Computed values

Q: What does DFT (PBEsol) give for In2 N3 Sc1(11-20) (space group P3m1) (thickness t = 5.2 Å)?
A: The computed bandgap energy is 0.68 eV.

Q: What does DFT (PBEsol) give for Mo3 Nb1 (space group R-3m)?
A: The density of states within about 0.2 eV of the Fermi energy is 0.503 states/eV per atom and the mean Fermi velocity ⟨vF⟩ is 7.363 10⁵ m/s.

Q: What does DFT (PBEsol) give for Ag4 Au1(1 1 0) (space group I4/mmm) (thickness t = 6.1 Å) (remark: doubtful)?
A: The density of states within about 0.2 eV of the Fermi energy is 0.337 states/eV per atom.

Q: What does DFT (PBEsol) give for Cl6 Cs1 In1 V1(11-20) (space group P312) (thickness t = 13.0 Å) (remark: not the ground state)?
A: The magnetic moment per atom is 0.33 μ_B/atom.

Q: What does DFT (PBEsol) give for Ag5 Al2(1 1 0) (space group I4/mmm) (thickness t = 4.3 Å)?
A: The work function is 4.44 eV.

Q: What does r2SCAN meta-GGA give for the (100) surface of SrIr2In2 (space group I4/mmm) (9.0 Å film) (remark: doubtful)?
A: The density of states within about 0.2 eV of the Fermi energy is 0.451 states/eV per atom.

Task: estimate the DFT (PBEsol) result for the (10-10) surface of BaPd2Au (space group R-3m) (8.0 Å film).
Answer: work function 3.76 eV

Task: estimate the DFT (PBEsol) result for the (110) surface of Nb5In (space group P4/mmm) (9.6 Å film).
Answer: work function 4.65 eV

Task: estimate the TM result for Ag5 Au1(1 1 0) (space group P4/mmm) (thickness t = 6.1 Å).
Answer: density of states within about 0.2 eV of the Fermi energy 0.327 states/eV per atom

Q: What does DFT (PBEsol) give for Al5 In1(1 1 0) (space group P4/mmm) (thickness t = 10.4 Å)?
A: The work function is 4.20 eV.

Task: estimate the SevenNet-0 (machine-learned potential) result for B2 Co2 Hf1(1 0 0) (space group I4/mmm) (thickness t = 3.4 Å).
Answer: specific surface energy 2.48 J/m2

Task: estimate the DFT (PBEsol) result for a neutral Mo-on-W antisite in WMo2Ru5 (space group Fmm2) (32-atom cell, from the pure elements).
Answer: formation enthalpy 0.05 eV

Q: What does r2SCAN+D4 give for P on the S site (site 1 of 2) in Cd1 Cu2 S3 Si1 Te1 (space group Cm) (1-in-12 replacement)?
A: The energy of substitution is 1.40 eV.

Q: What does DFT (PBEsol) give for N on the S site (site 2 of 4) in a sheet of Mo3 S4 Se4 Ta1 (1-in-12 replacement) (remark: doubtful)?
A: The work function is 5.41 eV.

Task: estimate the AM05 result for Ta on the Zr site (6-fold site) in C4 Sc2 Zr3 (space group C2/m) (1-in-9 replacement) (remark: doubtful: it includes the strain energy of another functional's geometry).
Answer: energy of substitution -0.21 eV

Q: What does DFT (PBEsol) give for a neutral S vacancy (site 2 of 3) in a sheet of S3 Se1 Ta1 W1 (36-atom supercell, referenced to the pure elements)?
A: The formation enthalpy is 3.04 eV.